First-principles data

GGA-PBEsol predicts that orthorhombic CsPbBr3 (Pnma) has a lattice parameter a of 9.690 angstrom, a cell parameter along the b axis of 4.548 angstrom, a c of 16.67 angstrom, a mass per unit volume of 5.242 g/cm3, a mean nearest-neighbor separation of 3.087 angstrom and a shortest Pb nearest-neighbor distance of 2.859 angstrom. Experimentally, CsPbBr3 (Pnma) has a = 5.874 Å (perovskite, on the paper's own axes) and a density of 4.87 g/cm³ (orthorhombic, 300 K).

PBE0@PBE predicts that cesium calcium iodide (CsCaI3) (Pnma) (lattice fixed to that of RbCaI3) has a calculated band gap of 5.3 eV.

r2SCAN+D3(BJ)-ATM gives indium gallium arsenide (InGa2As3) (P63mc) an average volume per atom of 24 Å3/atom.

mBJ predicts that ordered Sn0.5Ge0.5S2 (I-4) (uniaxial strain ∥ [100]: +2.4%, transverse dimensions constant) (remark: doubtful) has a harmonic mean of the directional hole effective masses of 1.892 mₑ.

GGA-PBE gives CuGeO2 (Cmc21) a longest Cu–neighbour distance in the first coordination sphere of 2.025 angstrom.

PBE+D3(BJ) gives ordered MoS0.5SeTe0.5 (P3m1) (ε_[0001] = -1.5%, uniaxial) a strain averaged over the two transverse directions of 0.106 %.

GGA-PBE gives an ultrathin sheet of ordered Ta2Se0.5Te0.5 (uniaxial ΔL/L0 = +0.75% along the in-plane direction orthogonal to a shortest lattice vector) a total energy per atom referenced to zero strain of 0.387 meV atom⁻¹ and a uniaxial stress (tension positive) of 1.031 N/m.

LDA predicts that Cs2GeSe3 (C2/m) has an electron band mass of 1.13 mₑ.

GGA-PBE predicts that ScAlIn2N4 (P2/m) (-2% biaxial strain in the (001) plane) has a total energy per atom referenced to zero strain of 12.48 meV atom⁻¹ and an average in-plane normal stress (+ tensile, − compressive) of -8.987 GPa.

PET-OMat-S (machine-learned potential) predicts that LiAgCl2 (P4/mmm) (remark: without LO-TO splitting) has a highest-frequency Γ mode without LO–TO splitting of 199 cm-1.

GGA-PBEsol predicts that magnesium titanium oxide (MgTiO3) (C2/c) (lattice fixed to that of MgGeO3) has a calculated band gap of 3.5 eV. Experimentally, unstrained MgTiO3 (R-3) has a band gap of 3.7 eV (298 K).

r²SCAN gives CdI2-type MgBr2 (ε_biax = +0.5% in the (0001) plane) a calculated minimum direct band gap of 5.023 eV. In the lab, unstrained MgBr2 (P-3m1) shows a band gap of 8.2 eV.